Calculated properties

MgFe4Rh5 (P4/mmm), (110) surface, 4.2 Å film by HSE03 -> calculated bandgap energy 0.00 eV
In2Ga4P5As (R3, rhombohedral), N incorporated on the P sublattice (next to 4 Ga), 1 of 10 replaced by r²SCAN -> lattice parameter along the a axis 6.788 angstrom, c 19.31 angstrom, mean distance between the dopant and its 4 nearest neighbours 2.081 angstrom, volume change per atom -4.433 %
Nb4Rh5As5 (C2), Fe substituting for Rh (7-fold site), 1 in 10 by GGA-PBEsol -> calculated energy gap between occupied and unoccupied states 0.123 eV
Co2WSi2 (I4/mmm), Nb substituting for W, 1 in 5 by HSE12s (remark: doubtful: the average over energy may be far from the value at the Fermi level itself, and can even change the other way) -> density of states within about 0.4 eV of the Fermi energy 0.275 states/eV per atom
Y2RhGa3 (P63/mmc), (10-10) surface, 14.2 Å film by r²SCAN -> specific surface energy 1.13 J/m2
SnW2MoS8 (P-6m2, hexagonal), Ta incorporated on the Mo sublattice, 1 of 4 replaced by HSE06+D3(BJ) -> calculated energy gap between occupied and unoccupied states 0.000 eV
ThCr2Si2-type SmCo2Si2, (101) surface plane, 7.2 Å thick film by GGA-PBEsol -> density of states within about 0.2 eV of the Fermi energy 2.381 states/eV per atom, spin polarization near the Fermi level 68.85 %, largest single-site spin moment (m_max) 5.536 μB
YHOSe (P21/m), (100) surface, 20.6 Å film by mBEEF -> ionization potential (IP) 5.64 eV